Calculated properties

O on N's site in a stack of orthorhombic Hf0.5Zr0.5O2 between TiN(111) electrodes, 1.2 Å inside the electrode from interface 1, at a site bonded to 6 Ti, 6.3×10¹³ per cm² | HSE06 (remark: one site in one model; run without spin; not checked against measurements) | formation energy at the Fermi energy of the electrode, using O2 and N2 molecules as chemical potential references -1.13 eV
wurtzite GaN (space group P63mc), Si on Ga's site, in its lowest form at each charge | HSE06 (remark: not checked against measurements) | minimum eigenvalue of the elastic dipole tensor P(q = +1), electron chemical potential at the VBM (positive for a defect that expands the host) -7.9 eV | middle eigenvalue of the elastic dipole tensor, charge state +1, EF at the valence band maximum (positive for lattice expansion) -5.5 eV | elastic dipole tensor, max. principal value (q = +1, EF at VBM, > 0 for expansion) -5.5 eV
cubic InP (space group F-43m), O interstitial migration, path: the lowest for long-range travel, charge 0 | PBEsol (remark: the same calculation in r2SCAN missed its lab check) | ΔP_min, lowest principal value of the transition-state elastic dipole tensor less the orientational average of the ground-state one (P > 0 for expansion) -2.7 eV | intermediate principal component of the activation elastic dipole, saddle point minus orientation-averaged ground state (positive if it expands the crystal) -2.1 eV | largest principal value of the saddle-point elastic dipole tensor relative to the orientationally averaged ground-state dipole tensor (positive for lattice expansion) 0.7 eV
wet chemical oxidation of the Ge-Si bond in SiGe (cluster model Ge(SiH3)(OH)2-SiH3) by HO2⁻ in water, 1 further explicit water, etchant at 1 mol/L, multistep oxidation | r²SCAN-D4/SMD//B3LYP-D4 (remark: this method missed its lab check; with so few waters the separated reactants lie too high, so the etchant seems too reactive) | Gibbs free energy of the reactant complex relative to the separated reactants at 25 °C -4.0 kJ/mol | relative Gibbs energy of TS1 (Si-O formation, 25 °C, separated reactants taken as zero) 7.8 kJ/mol | G_rel of the first intermediate (uncleaved bond) at 25 °C, referenced to the free reactants -20.7 kJ/mol | second-intermediate free energy ΔG measured from the separate reactants at 25 °C (bond ruptured, nothing bound in its place) -26.4 kJ/mol | Gibbs energy of the third transition state relative to the separated reactants (Ge-O forms and O-O breaks, 25 °C) -10.5 kJ/mol | relative Gibbs energy of the post-reaction complex (25 °C, separated reactants as zero) -465.2 kJ/mol
rutile TiO2 with 1 Y for Ti and 1 P for Ti in 8 formula units, lowest arrangement found, stress-free, space group P1, the ideal rutile cell's axes a ≤ b | PBEsol on r²SCAN+rVV10 geometries (remark: not checked against measurements) | average phosphorus Born charge along a 3.99 e | mean P BEC along b 3.91 e | Born effective charge along c averaged over all P ions 4.45 e | average oxygen Born charge along a -2.46 e | mean O BEC along b -2.59 e | Born effective charge along c averaged over all O ions -2.99 e
pristine ruthenium (0001) substrate, C atom (in CH3; bonded to 3 H, and to 3 Ru of the surface) of the adsorbed product of the step OMe* → O* + CH3* (earlier: OMe is adsorbed alone), coverage = 0.99/nm2 | r²SCAN on r²SCAN+rVV10 geometries (remark: the product may have lower forms) | ground-state q_Bader(C) -0.40 e | final-state Bader charge of C, including the core-hole charge -1.20 e | Bader electron gain ΔN of the adsorbate in response to core ionization (overestimates the transferred charge) 0.68
gaseous aluminium trichloride dimer (Al2Cl6), Al atom (bonded to 4 Cl; one of 2 alike), single molecule in vacuum | RPBE ΔSCF on r²SCAN+rVV10 geometries (remark: its lab check passed, but lacked some of these elements; its calibration, in a metal, may not carry over) | Al 2p3/2 BE (vs. E_vac, one-point calibration to experiment) 82.33 eV
YCoGa5 (space group P4/mmm) | r²SCAN | lattice constant a 4.187 angstrom | lattice parameter c 6.764 angstrom [experiment: a = 4.218, c = 6.805 Å (HoCoGa5 type)]
the gas-phase dissociative electron attachment e⁻ + SiH2Ph → SiH2⁻ + Ph | B2GP-PLYP-D3(BJ)//ωB97X-D3(BJ) (remark: not checked against measurements) | thermochemical threshold at 0 K 2.32 eV
gaseous PMe2(OtBu), name: (tert-butoxy)dimethylphosphine | binary-encounter-Bethe (BEB) theory on Hartree-Fock orbitals with an ωB97M-V threshold (remark: not checked against measurements) | ionization rate constant Kiz for Maxwellian electrons at Te = 2 eV 5.6e-16 m³/s | ionization rate constant Kiz for Maxwellian electrons at Te = 3 eV 4e-15 m³/s | ionization rate constant Kiz for Maxwellian electrons at Te = 5 eV 2.5e-14 m³/s | ionization rate constant Kiz for Maxwellian electrons at Te = 10 eV 1.4e-13 m³/s
B2 TiRe | LAK (remark: not checked against measurements) | ballistic-limit conductance per cross-sectional area, current crossing the (001) plane 1.24 ×10¹⁵ S/m² | ballistic-limit conductance per cross-sectional area, current crossing the (110) plane 1.20 ×10¹⁵ S/m² | ballistic-limit conductance per cross-sectional area, current crossing the (111) plane 1.20 ×10¹⁵ S/m² | orientation-averaged ballistic conductance per unit area 1.21 ×10¹⁵ S/m²
diamond cubic Si (space group Fd-3m), C–C complex (C_i–C_Si), charge 0, D2d symmetry, local vibrational mode: the 2nd highest of 3, 2-fold degenerate | HSE06 at r²SCAN's lattice (remark: the ground state's spin is unsure) | harmonic vibrational frequency (64-site supercell, single k-point) 759 cm⁻¹
P solute at the Rh Σ5(210)[001] STGB (fcc), interstitially segregated, 3.1 solute atoms per square nanometre | r²SCAN + Landauer transport (remark: this method missed its lab check on pure metals' clean boundaries; may not be converged) | solute contribution to the specific grain boundary resistance 0.080 fΩ m² | ASR (area-specific resistance) 0.389 fΩ m² | average reflection probability R 47.8 % | area-normalised Landauer conductance, G/A 1.229 ×10¹⁵ S/m²
amorphous SiO2 with 4.1×10¹⁴ OH/cm², Hf(NO3)4 adsorbed on a full inhibitor layer of (dimethylamino)trimethylsilane (bound by SiMe3(NMe2) + H* → SiC3H9* + C2H7N; 2.8 per nm²), 1.45 nm² slab cell, gas phase at 10 Pa | transition-state theory on ωB97M-V//r²SCAN+rVV10 (remark: not checked against measurements; one patch of a glass that a learned potential made; the slab has a lower form; with estimated vibrations) | base-10 logarithm of the equilibrium fractional coverage of the intact adsorbate at 250 °C, without reactions -7.1
amorphous In-Zn oxide (In:Zn = 5:1), Zn atom (bonded to 4 O; 2.50 Å from the defect) at interstitial H (charge +1; as a hydroxyl; nearest metals In at 2.4 Å, Zn at 2.5 Å, In at 2.6 Å, Zn at 2.9 Å and In at 3.2 Å) | r²SCAN (remark: not checked against measurements; a learned potential made the glass; without the cell's charged background, about 0.2 eV higher per unit of positive charge; with the core hole its sign may differ) | initial-state Zn 1s core-level binding energy shift relative to the Zn average in the defect-free film 0.08 eV | initial-state ΔBE(Zn 1s) vs. the same atom without the defect 0.22 eV
monoclinic ZrO2 (space group P21/c), La on Zr's site, in the growth that favours it most, with chemical potentials relative to the elements of -8 eV for La and -9.04 eV for Zr | r²SCAN with HSE06 band edges (remark: not checked against measurements) | formation energy in the +1 charge state with the Fermi level at the valence band maximum 2.09 eV | formation energy in the -1 charge state with the Fermi level at the valence band maximum 3.80 eV | formation energy ΔEf with the Fermi level at the center of the bandgap 1.20 eV
interstitial H in the Pd(111) subsurface, 1.7 H nm⁻², minimum-energy site for 2.15 Å ≤ depth ≤ 4.3 Å | rev-vdW-DF2 | smallest of the three hydrogen vibration frequencies in the rigid-lattice approximation 348 cm⁻¹ | H vibrational frequency (second highest of three modes, frozen lattice) 361 cm⁻¹ | H local vibrational mode (LVM) frequency, highest of three, host frozen 389 cm⁻¹
amorphous InGaZnO4 (cooled at 270 K/ps), O atom (bonded to 2 Ga and 2 Zn at 1.84 to 2.33 Å), defect-free, quenched sample 6 | r²SCAN with semicore states (remark: such values missed their lab check; a learned potential made the glass) | ¹⁷O C_Q 2.97 MHz
self-trapped-hole peroxide center with net charge +2 in amorphous In-Ga mixed oxide ([In]:[Ga] = 3:1), localized within a few Å of an O site at the valence band maximum, originally coordinated by three In at 2.03, 2.05 and 2.21 Å | DD-PBE0 (remark: a learned potential made the glass; not checked against measurements, and a related check on crystals missed; one site in one model) | trap depth Ec − Et (2+/0) 1.51 eV | trap level Et − Ev (2+/0) 1.50 eV
reaction RuO4* → RuO3* + O* on Al-terminated RuAl(100) precovered with 16.7 O per nm², A = 1.07 nm² | r²SCAN+rVV10//rev-vdW-DF2 (remark: the same calculation in rev-vdW-DF2 missed its lab check on clean surfaces' barriers; the layer has a lower arrangement that the search missed; the surface itself rearranges; may include the slab's own magnetism; the layer rearranges into a lower form than its reference; a reactant or product has no intact minimum; it binds differently on the clean surface) | difference in gas-referenced transition-state energy between the covered and clean surfaces (covered − clean) 3.06 eV
aqueous oxidation of the Si-Si bond of SiH2(OH)-Si(GeH3)3 (a cluster model of SiGe) by HO2⁻, 3 extra explicit H2O, [etchant] = 1 M, multistep oxidation pathway | r²SCAN-D4/SMD//B3LYP-D4 (remark: this method missed its lab check; the change with temperature is unreliable) | per-bond log10 TST rate (rate in s⁻¹) for 1 M etchant at T = 80 °C 7.9
gas-phase reaction MoF6 + SiH(NH2)3 → MoHF5 + SiF(NH2)3, second reactant: a molecular model of a hydride on nitride; surface modeled: silicon nitride | transition-state theory with Eckart tunneling on PW6B95-D3(BJ)//ωB97X-D3(BJ) (remark: not checked against measurements) | log10 of the high-pressure-limit rate constant (cm³ molecule⁻¹ s⁻¹) at 100 °C -17.5 | log10 of the high-pressure-limit rate constant (cm³ molecule⁻¹ s⁻¹) at 200 °C -17.0 | log10 of the high-pressure-limit rate constant (cm³ molecule⁻¹ s⁻¹) at 300 °C -16.5 | log10 of the high-pressure-limit rate constant (cm³ molecule⁻¹ s⁻¹) at 400 °C -16.2
In-Ga-Zn oxide (amorphous, 1:2:1 metal atomic ratio), O atom (bonded to 2 In and 2 Zn; 3.96 Å from the defect) at an O vacancy (charge 0; the missing O was bonded to 1 In, 2 Ga and 1 Zn; nearest metals Ga at 1.6 Å, In at 1.7 Å, Ga at 2.5 Å, Zn at 2.6 Å and In at 3.8 Å) | r²SCAN (remark: such values missed their lab check; a learned potential made the glass) | ¹⁷O C_Q -2.09 MHz | asymmetry ηQ of the quadrupole coupling tensor 0.61
gas-phase ion-pair formation e⁻ + GeMe2(vinyl) → GeMe(vinyl)⁺ + CH3⁻ + e⁻ | PBE0-D3(BJ)//ωB97X-D3(BJ) (remark: not checked against measurements) | thermochemical threshold at 0 K 9.85 eV
non-crystalline AlOF, reaction Al(acac)* + 2 F* → Al vacancy + AlF2(acac)(g) at a top Al atom (originally bonded to 4 F and 2 O), 1.39 nm² supercell with the surface rebuilt | ωB97M-V//r²SCAN+rVV10 (remark: not checked against measurements; one site of one small amorphous model) | desorption energy of the volatile etch product 5.28 eV
O-deficient site (V_O) with added H close to the a-HfO2/a-InGaZnO4 interface, 0.0 Å into the a-HfO2 from interface 1 | HSE06 (remark: one site in one model; includes a wider rearrangement of the stack; not checked against measurements) | binding energy Eb referenced to an isolated H atom, positive for a bound state, with the defect charge unchanged at +1 4.09 eV
the gas-phase dissociative electron attachment e⁻ + butyrolactone → C4H5O2 (SMILES O=C1[CH]CCO1) + H⁻, parent molecule: γ-butyrolactone | r²SCAN-D4//ωB97X-D3(BJ) (remark: not checked against measurements) | thermochemical threshold at 0 K 3.08 eV
pristine (0001) facet of Co, ordered monolayer of the phosphonic acid C8H19O3P (R-PO(OH)2 → RPO3H* + ½ H2, R = octyl), 4.76 molecules per square nanometre, with 1 in the computational cell | rev-vdW-DF2 (remark: this kind of calculation missed its lab check; such changes were mostly too negative) | coating-induced work function change -1.71 eV
4H-SiC(0001), with one OH on each top Si atom, Cl atom (bonded to Al; accepting an H bond from O; one of 3 alike) of intact adsorbed AlCl3, coverage 1.02 per nm² | r²SCAN ΔSCF on r²SCAN+rVV10 geometries (remark: its lab check passed, but had no case like this; an idealized termination) | Cl 2p3/2 core-electron binding energy (CEBE) from the adsorbate-free substrate's vacuum level on a scale anchored to one measured line 202.81 eV
gaseous TiCp2Cl2, name: dichlorobis(cyclopentadienyl)titanium | ωB97M-V//ωB97X-D3(BJ) | ΔE_relax (cation, neutral geometry → cation geometry) -0.21 eV | ΔE_relax (anion, neutral geometry → anion geometry) -0.39 eV
La in place of Hf at the 180° domain wall on (100) in polar orthorhombic (Pca21) HfO2, with the tetragonal pattern kept and the polar layers in register, charge -1, defect at (0.5, 0, 0.5) of the non-polar parent's cell, one defect per 51 Å² of wall | PBEsol on r²SCAN+rVV10 geometries (remark: not checked against measurements; uncorrected for its images' field, which can attract the wall) | absolute value of the defect energy difference between the two domains 0.001 eV
wurtzite ZnO, Si-on-Zn substitution (Si_Zn), charge +2, C3v symmetry, atom: the defect's Si, with 4 O as neighbours | r²SCAN | ωE (stiffest axis, all other atoms clamped) 618 cm⁻¹ | Einstein wavenumber along the intermediate principal axis (all other atoms fixed) 617 cm⁻¹ | Einstein wavenumber along the softest principal axis (all other atoms fixed) 607 cm⁻¹